Calculated properties

| Crystal | Symmetry | Case | Functional | Remark | Result |
|---|---|---|---|---|---|
| B-diniobium pentoxide | - | substitutional carbon on the niobium site (CNb) | DFT-HSE06 | the host's gap is unsure; not checked against measurements | (+3/−1) thermodynamic transition level above the valence band edge 1.74 eV; (+3/−1) thermodynamic transition level below the conduction band edge 2.43 eV |
| gas-phase dissociative ionization e⁻ + SbMe2 → SbMe + CH3⁺ + 2 e⁻ | - | - | PBE0-D3(BJ)//ωB97X-D3(BJ) | not checked against measurements | 0 K thermochemical threshold energy 12.25 eV |
| α-cristobalite SiO2(101) with 4.9 single silanols per nm² | - | ordered monolayer of the aminosilane C12H29NSi (O-H* + R-SiMe2(NMe2) → O-SiMe2R* + HNMe2, R = octyl), 2.45 molecules per nm², 2 per cell | BEEF-vdW on rev-vdW-DF2 geometries | not checked against measurements | SAM formation energy per molecule vs the unfunctionalized surface and gas-phase precursor (negative if exothermic) -1.32 eV |
| zinc-blende AlAs | F-43m | Cu on Al's site, charge -2, no free-carrier scattering, 1e20 defects/cm³ | r2SCAN + T-matrix and Boltzmann transport | this method missed its lab check on dopants that give free carriers | mean phonon-defect scattering rate τ⁻¹ at 0.5 THz from the mass perturbation VM alone 0.0038 ns⁻¹; mean phonon-defect scattering rate τ⁻¹ at 1 THz from the mass perturbation VM alone 0.073 ns⁻¹; mean phonon-defect scattering rate τ⁻¹ at 1.5 THz from the mass perturbation VM alone 0.52 ns⁻¹; mean phonon-defect scattering rate τ⁻¹ at 2 THz from the mass perturbation VM alone 3.1 ns⁻¹; mean phonon-defect scattering rate τ⁻¹ at 3 THz from the mass perturbation VM alone 19 ns⁻¹; mean phonon-defect scattering rate τ⁻¹ at 4 THz from the mass perturbation VM alone 11 ns⁻¹ |